{"formula": "bare Cu(111)", "case": "surface Cu atom (bonded to 9 Cu, and to Cd of the adsorbate; level with the adsorbate-free surface's top heavy atom; one of 3 alike) beside reacted CdMe2 (split into CH3Cd (on Cu) and CH3 (on Cu)), coverage 1.14 per nm²", "xc": "r2SCAN ΔSCF on r2SCAN+rVV10 geometries", "remark": "its lab check passed, but had no case like this; other products may be lower", "Cu 2p3/2 binding energy (referenced to the Fermi level, calibrated to one measured line) [eV]": 932.70, "XPS chemical shift of Cu 2p3/2 from the substrate component [eV]": -0.10, "initial-state contribution to the Cu 2p3/2 core-level shift relative to the substrate peak [eV]": -0.13, "relaxation contribution to the Cu 2p3/2 chemical shift with respect to the substrate peak [eV]": 0.03}
{"formula": "SiF₄ on the clean bixbyite In₂O₃(111) surface", "case": "coverage 0.56 per nm², reacted: split into SiF3 (on O) and F (on In), 1 Si-F bond opened", "xc": "RPBE-D3//r2SCAN+rVV10", "remark": "not checked against measurements; other products may be lower", "reactive adsorption energy from the gas (negative if exothermic) [eV]": -1.44}